PBEsol predicts that InBi3Sb4O12 [P1] (remark: doubtful) has a hole mass (harmonic mean over directions) of 1.780 m_e.

r²SCAN+D3(BJ)-ATM predicts that Ca6GeO8 [Fm-3m] has a hole mass (harmonic mean over directions) of 1.482 m_e.

r²SCAN gives Ba3AlO4F [I4/mcm] a hole mass (harmonic mean over directions) of 1.909 m_e.

LDA gives LiAlS2 [P3m1] a hole mass (harmonic mean over directions) of 0.807 m_e.

PBEsol predicts that YHf2TaO8 [I-4m2, no. 119] (remark: doubtful: two programs disagree under PBEsol) has a hole mass (harmonic mean over directions) of 2.309 m_e.

r²SCAN+D3(BJ) gives SiMoO5 [C2/c, no. 15] a hole mass (harmonic mean over directions) of 4.252 m_e and a highest zone-centre vibration of the computed cell of 1077 cm⁻¹.

PBEsol predicts that Cs4Mg2Cd2AsP3 [Fmm2] (remark: doubtful) has a hole mass (harmonic mean over directions) of 0.561 m_e.

PBEsol gives YTaN2O [Fmm2, no. 42] a hole mass (harmonic mean over directions) of 0.452 m_e.